Q: What does PBE+D3(BJ) give for Pb substituting for Sb in Sb2Te3 (R-3m) (under -1% of biaxial strain in the (0001) plane, 1 in 14)?
A: The unit-cell edge length a is 4.229 Å, the unit cell dimension c is 30.52 Å, the average bond length at the dopant site (6 nearest neighbors) is 3.179 Å and the lattice volume change on a per-atom basis is -0.103 %.

Q: What does PBEsol give for monoclinic MgCdZn$_4$O$_6$ (No. 10)?
A: The unit-cell edge length a is 5.352 Å, the lattice parameter b is 3.069 Å and the unit cell dimension c is 7.508 Å.

Task: estimate the PBEsol result for LaB6 (Pm-3m).
Answer: unit-cell edge length a 4.129 Å
Experimentally, it has a = 4.156 Å (cubic hexaboride).

Q: What does r2SCAN give for gamma-Si3N4 (Fd-3m)?
A: The unit-cell edge length a is 7.731 Å.
In experiments on Si3N4 (Fd-3m), a = 7.738 Å (spinel-type high-pressure modification).

Task: estimate the r2SCAN result for Nb2CN (Imma).
Answer: unit-cell edge length a 6.305 Å, lattice parameter b 8.912 Å and unit cell dimension c 6.289 Å

Q: What does r2SCAN give for CsCl-type TlI (No. 221)?
A: The unit-cell edge length a is 4.245 Å, the ρ$_{calc}$ is 7.189 g/cm^3, the nearest-neighbor distance averaged over all atoms is 3.677 Å and the shortest nearest-neighbor distance is 3.677 Å.
As measured, it has a = 4.198 Å (CsCl type) and a density of 7.37 g/cm³ (high-temperature cubic, powder, 293 K, X-ray density, X-ray diffraction).

Task: estimate the PBE result for B$_{\mathrm{Si}}$ (site 1 of 2) in trigonal ordered Ge$_{0.75}$Si$_{0.25}$ (No. 156) (substitution level 1/8).
Answer: unit-cell edge length a 3.971 Å, unit cell dimension c 13.08 Å, average bond length at the dopant site (4 nearest neighbors) 2.183 Å and lattice volume change on a per-atom basis -2.659 %

Q: What does PBEsol give for Ga substituting for Ge (site 2 of 2) in HfZrGe2O8 (I-4) (1 in 4)?
A: The unit-cell edge length a is 4.886 Å, the unit cell dimension c is 10.48 Å, the average bond length at the dopant site (4 nearest neighbors) is 1.858 Å and the lattice volume change on a per-atom basis is 0.838 %.

Task: estimate the PBEsol result for Sb$_{\mathrm{Sn}}$ in zinc blende Sn$_{0.5}$Ge$_{0.5}$ (substitution level 1/16).
Answer: unit-cell edge length a 6.129 Å, average bond length at the dopant site (4 nearest neighbors) 2.692 Å and lattice volume change on a per-atom basis 0.955 %

Q: What does r2SCAN+D3(BJ) give for monoclinic ordered Hf$_{0.5}$Zr$_{0.5}$S$_2$ (No. 10)?
A: The unit-cell edge length a is 5.851 Å, the lattice parameter b is 3.644 Å and the unit cell dimension c is 6.314 Å.

Task: estimate the PBE result for Ru$_{\mathrm{Co}}$ in tetragonal CoCuAl$_2$ (No. 123) (x_Ru = 12.5%).
Answer: unit-cell edge length a 2.912 Å, unit cell dimension c 5.959 Å, average bond length at the dopant site (8 nearest neighbors) 2.527 Å and lattice volume change on a per-atom basis 1.033 %

Task: estimate the PBEsol result for a slab model of the (100) surface of ordered Ba$_{0.8}$Sr$_{0.2}$ (approx. thickness: 11 Å, orientation: {210} (parent cubic basis)).
Answer: unit-cell edge length a 4.852 Å, lattice parameter b 10.82 Å, nearest-neighbor distance averaged over all atoms 4.136 Å and thickness between the outermost atoms 9.635 Å